## diamond-cubic Ge in Fd-3m, interstitial Si, charge +2, no free-carrier scattering, 1e20 defects/cm³, 300 K, relaxation-time approximation
HSE06 (partly with r2SCAN force constants) + T-matrix and Boltzmann transport results
remark: the same calculation in r2SCAN missed its lab check on dopants that give free carriers; from a small supercell, whose images affect the defect strongly
phonon frequency f_50 at 50% of the accumulated κph: 1.1 THz
cutoff phonon mean free path for 50% accumulation of κ_lat: 1100 nm

## rhombohedral indium gallium zinc oxide in R3m, rhombohedral, tin-on-gallium substitution (SnGa), ordered model, q = +1, n_def = 1×10²⁰ cm⁻³, T = 300 K, BTE-RTA without phonon-carrier scattering
HSE06 (partly with r2SCAN force constants) + T-matrix and Boltzmann transport results
remark: the same calculation in r2SCAN missed its lab check on dopants that give free carriers; the defect's scattering is probably a little low; the real, disordered material conducts heat much less well
phonon frequency f_50 at 50% of the accumulated κph: 1.7 THz
cutoff phonon mean free path for 50% accumulation of κ_lat: 180 nm

## 3C-silicon carbide in F-43m, cubic, niobium-on-carbon substitution (NbC), RTA at 300 K, 1×10²⁰ cm⁻³ defects in the +3 charge state, Nb displaced on relaxation into an interstitial–vacancy-like pair, without phonon–carrier scattering
PBEsol (partly with r2SCAN force constants) + T-matrix and Boltzmann transport results
remark: the same calculation in r2SCAN missed its lab check on dopants that give free carriers; the defect's scattering is probably a little low; may not be converged in the phonon mesh
phonon frequency f_50 at 50% of the accumulated κph: 1.8 THz
cutoff phonon mean free path for 50% accumulation of κ_lat: 2800 nm

## alpha-aluminum oxide in R-3c, rhombohedral, niobium-on-aluminum substitution (NbAl), defect density 1e20 cm-3, -1 charge state, 3 unpaired spins, 300 K, BTE-RTA, electron-phonon scattering not included
PBEsol (partly with r2SCAN force constants) + T-matrix and Boltzmann transport results
remark: the same calculation in r2SCAN missed its lab check on dopants that give free carriers; the defect's scattering is probably a little low; leaves out scattering by the defect's spin or reorientation
phonon frequency f_50 at 50% of the accumulated κph: 3.9 THz
cutoff phonon mean free path for 50% accumulation of κ_lat: 37 nm

## cubic carbon in Fd-3m, cubic, silicon in an interstitial position (Si(i)), net charge -1, 1 unpaired e⁻, 1E20 defects/cc, temperature 300 K, relaxation-time approx., free-carrier scattering omitted
PBEsol (partly with r2SCAN force constants) + T-matrix and Boltzmann transport results
remark: the same calculation in r2SCAN missed its lab check on dopants that give free carriers; leaves out scattering by the defect's spin or reorientation; from a small supercell, whose images affect the defect strongly
phonon frequency f_50 at 50% of the accumulated κph: 5.8 THz
cutoff phonon mean free path for 50% accumulation of κ_lat: 570 nm

## silicon, substitutional tellurium (TeSi), defects of charge +2 at 1×10²⁰ cm⁻³, 300 K, single-mode relaxation time approximation, no scattering by free electrons or holes
r2SCAN + T-matrix and Boltzmann transport results
remark: this method missed its lab check on dopants that give free carriers
phonon frequency f_50 at 50% of the accumulated κph: 1.6 THz
cutoff phonon mean free path for 50% accumulation of κ_lat: 820 nm

## indium(III) arsenide, As vacancy, defects of charge +3 at 1×10²⁰ cm⁻³, 300 K, single-mode relaxation time approximation, no scattering by free electrons or holes
HSE06 (partly with r2SCAN force constants) + T-matrix and Boltzmann transport results
remark: the same calculation in r2SCAN missed its lab check on dopants that give free carriers; the defect's scattering is probably a little low; a lower structure may have been missed; this charge state may not be the stable one
phonon frequency f_50 at 50% of the accumulated κph: 0.74 THz
cutoff phonon mean free path for 50% accumulation of κ_lat: 300 nm

## zinc blende Ge0.5Si0.5, hydrogen in an interstitial position (H(i)), ordered model, q = -1, n_def = 1×10²⁰ cm⁻³, T = 300 K, BTE-RTA without phonon-carrier scattering
PBEsol (partly with r2SCAN force constants) + T-matrix and Boltzmann transport results
remark: the same calculation in r2SCAN missed its lab check on dopants that give free carriers; from a small supercell, whose images affect the defect strongly; the real, disordered material conducts heat much less well
phonon frequency f_50 at 50% of the accumulated κph: 1.6 THz
cutoff phonon mean free path for 50% accumulation of κ_lat: 880 nm

## wurtzite ZnO in P63mc, Y on Zn's site, charge +1, no free-carrier scattering, 1e20 defects/cm³, 300 K, relaxation-time approximation
r2SCAN + T-matrix and Boltzmann transport results
remark: this method missed its lab check on dopants that give free carriers; the defect's scattering is probably a little low
phonon frequency f_50 at 50% of the accumulated κph: 2.6 THz
cutoff phonon mean free path for 50% accumulation of κ_lat: 45 nm

## α-Ga2O3 in R-3c, interstitial H, charge +1, no free-carrier scattering, 1e20 defects/cm³, 300 K, relaxation-time approximation
HSE06 (partly with r2SCAN force constants) + T-matrix and Boltzmann transport results
remark: the same calculation in r2SCAN missed its lab check on dopants that give free carriers; the defect's scattering is probably a little low
phonon frequency f_50 at 50% of the accumulated κph: 2.5 THz
cutoff phonon mean free path for 50% accumulation of κ_lat: 58 nm

## aluminum nitride, boron-on-nitrogen substitution (BN), RTA at 300 K, 1×10²⁰ cm⁻³ defects in the +4 charge state, B displaced on relaxation into an interstitial–vacancy-like pair, without phonon–carrier scattering
PBEsol (partly with r2SCAN force constants) + T-matrix and Boltzmann transport results
remark: the same calculation in r2SCAN missed its lab check on dopants that give free carriers; the defect's scattering is probably a little low
phonon frequency f_50 at 50% of the accumulated κph: 2.6 THz
cutoff phonon mean free path for 50% accumulation of κ_lat: 660 nm

## bixbyite indium(III) oxide in Ia-3, cubic, arsenic in an interstitial position (As(i)), defects of charge +3 at 1×10²⁰ cm⁻³, 300 K, single-mode relaxation time approximation, no scattering by free electrons or holes
r2SCAN + T-matrix and Boltzmann transport results
remark: this method missed its lab check on dopants that give free carriers; the defect's scattering is probably a little low; rough, as an atom is too loosely held to be harmonic
phonon frequency f_50 at 50% of the accumulated κph: 2.0 THz
cutoff phonon mean free path for 50% accumulation of κ_lat: 20 nm

## MgO in Fm-3m, P on Mg's site, charge +1, no free-carrier scattering, 1e20 defects/cm³, 300 K, relaxation-time approximation
HSE06 (partly with r2SCAN force constants) + T-matrix and Boltzmann transport results
remark: the same calculation in r2SCAN missed its lab check on dopants that give free carriers; the defect's scattering is probably a little low
phonon frequency f_50 at 50% of the accumulated κph: 5.0 THz
cutoff phonon mean free path for 50% accumulation of κ_lat: 33 nm

## zinc blende aluminium phosphide in F-43m, cubic, hydrogen-on-phosphorus substitution (HP), neutral, off-site H, vacancy–interstitial-like, defect concentration 1×10²⁰ cm⁻³, 300 K, RTA
PBEsol (partly with r2SCAN force constants) + T-matrix and Boltzmann transport results
remark: the same calculation in r2SCAN missed its lab check
phonon frequency f_50 at 50% of the accumulated κph: 2.0 THz
cutoff phonon mean free path for 50% accumulation of κ_lat: 94 nm

## wurtzite InN in P63mc, P on N's site, neutral, 1e20 defects/cm³, 300 K, relaxation-time approximation
r2SCAN + T-matrix and Boltzmann transport results
remark: this method missed its lab check
phonon frequency f_50 at 50% of the accumulated κph: 1.9 THz
cutoff phonon mean free path for 50% accumulation of κ_lat: 210 nm

## aluminum antimonide, phosphorus-on-aluminum substitution (PAl), uncharged defects at 1E20/cm3, 300 K, relaxation-time approx.
PBEsol (partly with r2SCAN force constants) + T-matrix and Boltzmann transport results
remark: the same calculation in r2SCAN missed its lab check; from a small supercell, whose images affect the defect strongly
phonon frequency f_50 at 50% of the accumulated κph: 1.7 THz
cutoff phonon mean free path for 50% accumulation of κ_lat: 120 nm

## gallium(III) arsenide, phosphorus-on-gallium substitution (PGa), uncharged defects at 1E20/cm3, 300 K, relaxation-time approx.
HSE06 (partly with r2SCAN force constants) + T-matrix and Boltzmann transport results
remark: the same calculation in r2SCAN missed its lab check; from a small supercell, whose images affect the defect strongly; the force constants are rough
phonon frequency f_50 at 50% of the accumulated κph: 2.6 THz
cutoff phonon mean free path for 50% accumulation of κ_lat: 55 nm

## indium(III) phosphide, aluminum in an interstitial position (Al(i)), defects of charge +3 at 1×10²⁰ cm⁻³, 300 K, single-mode relaxation time approximation, no scattering by free electrons or holes
HSE06 (partly with r2SCAN force constants) + T-matrix and Boltzmann transport results
remark: the same calculation in r2SCAN missed its lab check on dopants that give free carriers; the defect's scattering is probably a little low
phonon frequency f_50 at 50% of the accumulated κph: 0.94 THz
cutoff phonon mean free path for 50% accumulation of κ_lat: 880 nm

## zinc blende boron arsenide, antimony-on-arsenic substitution (SbAs), uncharged defects at 1E20/cm3, 300 K, relaxation-time approx.
PBEsol (partly with r2SCAN force constants) + T-matrix and Boltzmann transport results
remark: the same calculation in r2SCAN missed its lab check
phonon frequency f_50 at 50% of the accumulated κph: 4.4 THz
cutoff phonon mean free path for 50% accumulation of κ_lat: 220 nm

## beta-Si3N4 in P63/m, interstitial O, charge -2, no free-carrier scattering, 1e20 defects/cm³, 300 K, relaxation-time approximation
r2SCAN + T-matrix and Boltzmann transport results
remark: this method missed its lab check on dopants that give free carriers; the defect's scattering is probably a little low; this method makes the pure crystal's conductivity far too high
phonon frequency f_50 at 50% of the accumulated κph: 3.4 THz
cutoff phonon mean free path for 50% accumulation of κ_lat: 460 nm

## wurtzite GaN in P63mc, As on N's site, neutral, 1e20 defects/cm³, 300 K, relaxation-time approximation
r2SCAN + T-matrix and Boltzmann transport results
remark: this method missed its lab check
phonon frequency f_50 at 50% of the accumulated κph: 2.2 THz
cutoff phonon mean free path for 50% accumulation of κ_lat: 620 nm